Simulation summary

1. AlN, pair made of Al-site Ca and Al-site Zn, charge -1, spin 1/2, about Cs symmetry, nucleus: Zn with 4 N at 1.99 to 2.03 Å, part of the defect, 2.03 Å from the atom with the most spin: PBEsol on HSE06 geometries (remark: the isotropic part lacks core polarization) isotropic ⁶⁷Zn hyperfine coupling a -16.4 MHz, axial ⁶⁷Zn hyperfine coupling b (A∥ = a + 2b) 3.58 MHz
2. InGaZnO4 (P2/m), N on O's site next to N on O's site, Ga and Zn ordered in rows, charge +1, spin 1/2, on the O site with 2 Ga and 2 Zn at a mean 1.99 Å and the O site with 2 Ga and 2 Zn at a mean 1.99 Å, about C2h symmetry, nucleus: Zn with 4 O at 1.97 to 2.25 Å and 1 N at 2.29 Å, 2.29 Å from the atom with the most spin, mean of 4 alike: r²SCAN on HSE06 geometries (remark: the isotropic part lacks core polarization) isotropic ⁶⁷Zn hyperfine coupling a 19.3 MHz, axial ⁶⁷Zn hyperfine coupling b (A∥ = a + 2b) 2.59 MHz
3. ZnO, pair made of Zn-site In and O-site N, charge +1, spin 1/2, about C1 symmetry, nucleus: Zn with 3 O at 1.96 to 1.99 Å and 1 N at 1.98 Å, 1.98 Å from the atom with the most spin: PBEsol on HSE06 geometries (remark: the isotropic part lacks core polarization) isotropic ⁶⁷Zn hyperfine coupling a -12.1 MHz, axial ⁶⁷Zn hyperfine coupling b (A∥ = a + 2b) -3.13 MHz